Simulation summary

amorphous Al2O3 film surface with an areal OH density of 7.2/nm², B2H6 adsorbed, 1.11 nm² cell / transition-state theory on optB88-vdW//r²SCAN+rVV10 (remark: not checked against measurements; includes a surface proton's move; one patch of a glass that a learned potential made; the slab has a lower form) / activation energy of non-dissociative desorption at 250 °C (Arrhenius): 0.45 eV / 150 °C rate constant for desorption as the intact molecule, as log10(k/s⁻¹): 9.7 / 250 °C rate constant for desorption as the intact molecule, as log10(k/s⁻¹): 10.8 / 350 °C rate constant for desorption as the intact molecule, as log10(k/s⁻¹): 11.5 / 450 °C rate constant for desorption as the intact molecule, as log10(k/s⁻¹): 11.9
amorphous SiO2 with 4.1 OH per nm², pivalic acid adsorbed, 1.45 nm² cell / transition-state theory on r²SCAN+rVV10 (remark: not checked against measurements; one patch of a glass that a learned potential made; the slab has a lower form) / activation energy of non-dissociative desorption at 250 °C (Arrhenius): 1.22 eV / log10 A (s⁻¹), molecular desorption, 250 °C: 18.7 / 150 °C rate constant for desorption as the intact molecule, as log10(k/s⁻¹): 4.1 / 250 °C rate constant for desorption as the intact molecule, as log10(k/s⁻¹): 6.9 / 350 °C rate constant for desorption as the intact molecule, as log10(k/s⁻¹): 8.8 / 450 °C rate constant for desorption as the intact molecule, as log10(k/s⁻¹): 10.1
TiN (100), bare, H2O adsorbed on a full inhibitor layer of acetylacetone (enol) (bound by Hacac → C5H7O2* + ½ H2; 3.4 per nm²), 1.78 nm² cell / transition-state theory on optB88-vdW//r²SCAN+rVV10 (remark: r2SCAN+rVV10 missed its lab check on layers' densities and losses) / activation energy of non-dissociative desorption at 250 °C (Arrhenius): 0.96 eV / 150 °C rate constant for desorption as the intact molecule, as log10(k/s⁻¹): 5.5 / 250 °C rate constant for desorption as the intact molecule, as log10(k/s⁻¹): 7.7 / 350 °C rate constant for desorption as the intact molecule, as log10(k/s⁻¹): 9.2 / 450 °C rate constant for desorption as the intact molecule, as log10(k/s⁻¹): 10.2
a-Si3N4 with 4.3 NH2/nm² and 4.3 NH/nm², bis(dimethylamino)dimethylsilane adsorbed, 1.16 nm² cell / transition-state theory on ωB97M-V//r²SCAN+rVV10 (remark: not checked against measurements; one patch of a glass that a learned potential made; the slab has a lower form) / activation energy of non-dissociative desorption at 250 °C (Arrhenius): 0.75 eV / 150 °C rate constant for desorption as the intact molecule, as log10(k/s⁻¹): 9.2 / 250 °C rate constant for desorption as the intact molecule, as log10(k/s⁻¹): 11.0 / 350 °C rate constant for desorption as the intact molecule, as log10(k/s⁻¹): 12.1 / 450 °C rate constant for desorption as the intact molecule, as log10(k/s⁻¹): 12.9
bare ruthenium(0001), benzotriazole adsorbed, 1.01 nm² cell / transition-state theory on r²SCAN+rVV10 / activation energy of non-dissociative desorption at 250 °C (Arrhenius): 3.18 eV / log10 A (s⁻¹), molecular desorption, 250 °C: 19.4 / 150 °C rate constant for desorption as the intact molecule, as log10(k/s⁻¹): -18.5 / 250 °C rate constant for desorption as the intact molecule, as log10(k/s⁻¹): -11.2 / 350 °C rate constant for desorption as the intact molecule, as log10(k/s⁻¹): -6.3 / 450 °C rate constant for desorption as the intact molecule, as log10(k/s⁻¹): -2.8
amorphous TiO2 film surface with an areal OH density of 4.1/nm², HfCl4 adsorbed on a full inhibitor layer of ethanol (bound by EtOH + OH* → C2H5O* + H2O; 4.1 per nm²), 1.46 nm² cell / transition-state theory on HSE06-D3(BJ)//r²SCAN+rVV10 (remark: not checked against measurements; one patch of a glass that a learned potential made; with estimated vibrations) / activation energy of non-dissociative desorption at 250 °C (Arrhenius): 1.87 eV / 150 °C rate constant for desorption as the intact molecule, as log10(k/s⁻¹): -3.7 / 250 °C rate constant for desorption as the intact molecule, as log10(k/s⁻¹): 0.5 / 350 °C rate constant for desorption as the intact molecule, as log10(k/s⁻¹): 3.4
bare Cu(111), MoCl5 adsorbed on a full inhibitor layer of 3-hexyne (bound by hexyne → C6H9* + ½ H2; 2.7 per nm²), 1.48 nm² cell / transition-state theory on r²SCAN+rVV10 (remark: not checked against measurements; with estimated vibrations) / activation energy of non-dissociative desorption at 400 °C (Arrhenius): 1.98 eV / log10 A (s⁻¹), molecular desorption, 400 °C: 17.7 / 250 °C rate constant for desorption as the intact molecule, as log10(k/s⁻¹): -1.4 / 400 °C rate constant for desorption as the intact molecule, as log10(k/s⁻¹): 2.9 / 550 °C rate constant for desorption as the intact molecule, as log10(k/s⁻¹): 5.6
bare C54-TiSi2(001), tricarbonyl(trimethylenemethane)ruthenium adsorbed on a full inhibitor layer of aniline (bound by aniline → C6H6N* + H*; 4.5 per nm²), less one molecule per cell,, 1.57 nm² cell / transition-state theory on r²SCAN+rVV10 (remark: not checked against measurements; the slab has a lower form; with estimated vibrations) / activation energy of non-dissociative desorption at 250 °C (Arrhenius): 0.52 eV / log10 A (s⁻¹), molecular desorption, 250 °C: 17.6 / 150 °C rate constant for desorption as the intact molecule, as log10(k/s⁻¹): 11.3 / 250 °C rate constant for desorption as the intact molecule, as log10(k/s⁻¹): 12.5